DFT results

a-BN with sp² hybridization, reaction B-N + H2 → B-H + H-N of one molecule with one B-N bond, at one 1.51 Å bond picked for a low transition state and for a low product, with the attacked B bonded to 3 N, and the leaving N to 3 B at angles of 105° and 135° to the bond, in the product
functional: r²SCAN+rVV10
remark: the glass is a bond-switching model
distance from the attacked B to the leaving N: 3.41 Å
distance from the attacked B to the molecule's attacking H: 1.19 Å
distance from the molecule's attacking H to the transferred H: 4.10 Å
distance from the leaving N to the transferred H: 1.01 Å

Si₂₈B₂₄N₅₄C₈H₁₀ model of amorphous SiBCN with 8 at.% hydrogen, reaction B-N + H2O → B-OH + H-N of one molecule with one B-N bond, at one 1.49 Å bond picked as typical, with the attacked B bonded to 2 N and 1 C, and the leaving N to 1 B and 2 Si at angles of 104° and 129° to the bond, with the molecule beside it, before it reacts
functional: r²SCAN+rVV10
remark: the glass is a bond-switching model
distance from the attacked B to the leaving N: 1.49 Å
distance from the attacked B to the molecule's O: 3.91 Å
distance from the molecule's O to the transferred H: 0.97 Å
distance from the leaving N to the transferred H: 3.33 Å